According to rev-vdW-DF2, Fe3 cluster adsorbed on clean GaN(101̄0) (lowest-lying isomer found, unreacted with the support) (remark: the same calculation in r2SCAN+rVV10 missed its lab check; a cluster changed between flat and heaped in this method) has a formation energy per atom with respect to bulk metal of 1.54 eV and a cluster binding energy per atom with respect to atoms in vacuum (> 0 if bound) of 3.49 eV.
According to DFT-PBEsol, Zn4 cluster adsorbed on clean InP(110) (lowest-lying isomer found, unreacted with the support) (remark: the same calculation in r2SCAN+rVV10 missed its lab check; the flat form isn't level) has a formation energy per atom with respect to bulk metal of 0.56 eV, a cluster binding energy per atom with respect to atoms in vacuum (> 0 if bound) of 1.03 eV and a fragmentation energy, N → 2 + 2 atoms, both fragments adsorbed of 0.24 eV.
According to DFT-PBEsol, a cluster of 6 palladium atoms on a silanized, (101)-oriented α-cristobalite SiO₂ substrate with 2.4 trimethylsilyloxy and 2.4 OH groups per square nanometre (lowest-lying isomer found, unreacted with the support) (remark: the same calculation in r2SCAN+rVV10 missed its lab check; may include a change of the surface itself; an atom lies within the surface) has a formation energy per atom with respect to bulk metal of 1.85 eV and a cluster binding energy per atom with respect to atoms in vacuum (> 0 if bound) of 2.60 eV.
According to RPBE, Pd_5 on F-terminated TiN(111), F filling every site of the next N layer (lowest-lying isomer found, unreacted with the support) (remark: the same calculation in r2SCAN+rVV10 missed its lab check; rests on an intact structure that is metastable against reacting with the surface; this method wrongly makes the bulk metal magnetic; an idealized termination) has a formation energy per atom with respect to bulk metal of 1.58 eV.
According to RPBE, Pt(111)-supported Pd2 cluster (lowest-lying isomer found, unreacted with the support) (remark: the same calculation in r2SCAN+rVV10 missed its lab check; this method wrongly makes the bulk metal magnetic) has a formation energy per atom with respect to bulk metal of 0.38 eV.